DFT results

According to r2SCAN ΔSCF on r2SCAN+rVV10 geometries, a surface Pd atom (bonded to H and 9 Pd, and to Cl of the adsorbate; 0.1 Å above the adsorbate-free surface's top heavy atom) beside reacted HCl (split into Cl (on Pd) and H (on Pd)) on clean Pd(111) (adsorption density 0.95 nm⁻²) (remark: other products may be lower) has a Pd 3d5/2 BE (vs. EF, one-point calibration to experiment) of 335.11 eV, an EB(Pd 3d5/2) − EB(substrate Pd 3d5/2) of 0.03 eV, an initial-state part of BE(Pd 3d5/2) − BE(substrate Pd 3d5/2) of -0.16 eV and a Pd 3d5/2 final-state shift vs. the substrate line of 0.19 eV.